Computed values

formula & symmetry & theory & result \\
\hline
Ti$_{2}$Si$_{2}$O$_{7}$ & C2/m, no. 12 & r2SCAN+U & calculated lowest direct bandgap 2.08 eV \\
Li$_{3}$SrCaPN$_{4}$ & P2$_{1}$, no. 4 & DFT-HSE06 & calculated lowest direct bandgap 3.75 eV; calculated E$_{g}$ (with SOC) 3.69 eV \\
ScAl$_{3}$N$_{4}$ & Cmmm, no. 65 & DFT-HSE06 & calculated lowest direct bandgap 2.96 eV \\
Sr$_{2}$Ca$_{3}$PbS$_{6}$ & C2/m, no. 12 & DFT-HSE06 & calculated lowest direct bandgap 3.64 eV; calculated E$_{g}$ (with SOC) 3.31 eV \\
BaInI$_{3}$ & Pnma, no. 62 & DFT-HSE06 & calculated lowest direct bandgap 2.79 eV \\
ScHfO$_{3}$(OH) & P2$_{1}$/c, no. 14 & DFT-HSE06 & calculated lowest direct bandgap 5.67 eV \\
Si$_{3}$PH & P3m1, no. 156 & DFT-HSE06 & calculated lowest direct bandgap 2.26 eV \\
CsGa(SO$_{4}$)$_{2}$ & P-3, no. 147 & DFT-HSE06 & calculated lowest direct bandgap 7.31 eV \\
Ca6Fe5Ge5O24 & I41/a & r2SCAN+U & calculated lowest direct bandgap 0.71 eV \\
Ba2SrGe2O7 & I4/mmm & DFT-HSE06 & calculated lowest direct bandgap 3.60 eV; calculated E$_{g}$ (with SOC) 3.16 eV \\
Cu$_{2}$AlBTe$_{4}$ & I-4, no. 82 & DFT-HSE06 & calculated lowest direct bandgap 2.16 eV; calculated E$_{g}$ (with SOC) 1.78 eV; theoretical density 5.69 g/cc; formation energy with respect to competing phases 74 meV per atom \\
K$_{4}$(SO$_{4}$)Te & Pmc2$_{1}$, no. 26 & DFT-HSE06 & calculated lowest direct bandgap 3.33 eV; theoretical density 2.71 g/cc; formation energy with respect to competing phases 19 meV per atom \\